* triclinic Pt3Pd7 [P-1], Ag dopant on a Pd site (site 1 of 4), 1/21 substitution: r2SCAN+SOC density of electronic states g(E) within roughly 0.4 eV on either side of the Fermi level 1.429 states/eV per atom
* cubic MgRh2 [Fd-3m]: v2-sregTM density of electronic states g(E) within roughly 0.4 eV on either side of the Fermi level 0.983 states/eV per atom